Simulation summary

Q: What does PBEsol give for N_i in the W(110)-electrode/amorphous HfO$_2$/W(110)-electrode stack with 6.2 nm⁻² of excess O (N = 8.8×10¹³ cm⁻², 1.3 Å from the electrode's outermost plane at interface 1) (remark: one site in one model; includes a wider rearrangement of the stack; only its sign was checked against measurements)?
A: The ΔΦ$_e$, positive for increasing effective work function is 0.10 eV.

Task: estimate the PBEsol result for F replacing O in the TiN(001) / a-HfO$_2$ / TiN(001) stack (d = 2.0 Å from the electrode's outermost plane, interface 1, 2 Hf + 1 Ti coordination, 8.6×10¹³ cm^-2) (remark: one site in one model; only its sign was checked against measurements).
Answer: ΔΦ$_e$, positive for increasing effective work function -0.13 eV

Q: What does LAK give for an extra O atom at an interstitial site in a stack of monoclinic HfO$_2$(001) between TaN(001) electrodes (N = 7.5×10¹³ cm⁻², 1.9 Å from the electrode's outermost plane at interface 1) (remark: one site in one model; the defect moves or rebonds away from this site; only its sign was checked against measurements)?
A: The ΔΦ$_e$, positive for increasing effective work function is 0.02 eV.

Task: estimate the r2SCAN result for H on O's site in a stack of amorphous HfO2 and amorphous SiO2 between TiN(001) electrodes with 1.7 more O per nm² (distance 2.1 Å to the electrode's outermost atomic plane, interface 1 with amorphous HfO$_2$, bonds to 2 Hf + 1 Ti, 8.6×10¹³ cm⁻²) (remark: one site in one model; only its sign was checked against measurements).
Answer: ΔΦ$_e$, positive for increasing effective work function -0.13 eV

Q: What does PBEsol give for substitutional O_N in the a-Al$_2$O$_3$-based stack between TiN(001) electrodes, O excess 5.2 nm⁻² (at interface 1, in the electrode monolayer next to the oxide, with 5 Ti–defect bonds, 8.6×10¹³ cm⁻²) (remark: one site in one model; only its sign was checked against measurements)?
A: The ΔΦ$_e$, positive for increasing effective work function is -0.06 eV.

Task: estimate the HSE06 result for Cl_O in the TiN(001)–m-ZrO$_2$(010)–TiN(001) capacitor stack with 5.5 surplus O per nm² (d = 2.1 Å from the electrode's outermost plane, interface 1, 1 Ti + 2 Zr coordination, 9.2×10¹³ cm^-2) (remark: one site in one model; only its sign was checked against measurements).
Answer: ΔΦ$_e$, positive for increasing effective work function -0.06 eV

Task: estimate the r2SCAN result for O on C's site in a stack of amorphous HfO2 between Ti3AlC(001) electrodes (2.0 Å inside the electrode from interface 1, at a site bonded to 6 Ti, 7.2×10¹³ per cm²) (remark: one site in one model; the oxide holds a little charge at the Fermi level; only its sign was checked against measurements).
Answer: ΔΦ$_e$, positive for increasing effective work function -0.01 eV

Q: What does r2SCAN give for Ti on Hf's site in a stack of orthorhombic Hf0.5Zr0.5O2 between TiN(111) electrodes with 5.6 more O per nm² (3.0 Å from the electrode's outer plane at interface 1, in the orthorhombic Hf0.5Zr0.5O2, at a site bonded to 7 O, 6.3×10¹³ per cm²) (remark: one site in one model; the oxide holds a little charge at the Fermi level; only its sign was checked against measurements)?
A: The ΔΦ$_e$, positive for increasing effective work function is 0.11 eV.

Q: What does LAK give for N_O in a stack of (010)-oriented m-HfO$_2$ between (110)-oriented Mo electrodes (d = 1.4 Å from the electrode's outermost plane, interface 1, 2 Hf + 2 Mo coordination, 9.4×10¹³ cm^-2) (remark: one site in one model; only its sign was checked against measurements)?
A: The ΔΦ$_e$, positive for increasing effective work function is 0.08 eV.

Task: estimate the r2SCAN result for Al on Mo's site in a stack of amorphous Al2O3 between Mo(110) electrodes (outermost electrode layer at interface 1, site coordinated by 3 Al + 10 Mo, 8.9×10¹³ cm⁻²) (remark: one site in one model; only its sign was checked against measurements).
Answer: ΔΦ$_e$, positive for increasing effective work function -0.21 eV

Q: What does PBEsol give for N on O's site in a stack of orthorhombic Hf0.5Zr0.5O2 between W(001) electrodes with 6.0 more O per nm² (outermost electrode layer at interface 1, site coordinated by 1 W + 2 Zr, 7.5×10¹³ cm⁻²) (remark: one site in one model; the defect moves or rebonds away from this site; includes another atom's leaving its site; includes a wider rearrangement of the stack; only its sign was checked against measurements)?
A: The ΔΦ$_e$, positive for increasing effective work function is -0.09 eV.

Task: estimate the PBEsol result for the O site occupied by N in a stack of amorphous SiO$_2$ between two TiN(001) contacts with an extra 1.7 O per nm² (d = 1.9 Å from the electrode's outermost plane, interface 1, 2 Si + 1 Ti coordination, 8.6×10¹³ cm^-2) (remark: one site in one model; only its sign was checked against measurements).
Answer: ΔΦ$_e$, positive for increasing effective work function 0.20 eV

Q: What does PBEsol give for interstitial O in a stack of amorphous SiO2 between Ru(0001) electrodes with 1.1 more O per nm² (3.5 Å inside the electrode from interface 1, 10.5×10¹³ per cm²) (remark: one site in one model; only its sign was checked against measurements)?
A: The ΔΦ$_e$, positive for increasing effective work function is -0.08 eV.

Q: What does HSE06 give for the O site occupied by N in a stack of amorphous SiO$_2$ between two TaN(001) contacts with an extra 4.0 O per nm² (d = 2.3 Å from the electrode's outermost plane, interface 1, 1 Si + 1 Ta coordination, 8.0×10¹³ cm^-2) (remark: one site in one model; only its sign was checked against measurements)?
A: The ΔΦ$_e$, positive for increasing effective work function is -0.03 eV.

Task: estimate the PBEsol result for oxygen vacancy in W(110)/a-Al$_2$O$_3$/W(110) stack (d = 1.4 Å from the electrode's outermost plane, interface 1, 1 Al + 3 W coordination, 8.8×10¹³ cm^-2) (remark: one site in one model; another form of the defect shifts it differently; only its sign was checked against measurements).
Answer: ΔΦ$_e$, positive for increasing effective work function -0.30 eV